crystal	method	remark	result
Zn_S in free-standing monolayer 2H-MoS<sub>2</sub>	r²SCAN+rVV10	not checked against measurements	E_form⁰ with respect to hcp Zn and α-S 3.57 eV
Nb on W's site beside C on Se's site in free-standing monolayer 2H-WSe2	HSE06 hybrid DFT	not checked against measurements	formation energy when neutral (from bcc Nb, graphite, bcc W and solid Se) 2.44 eV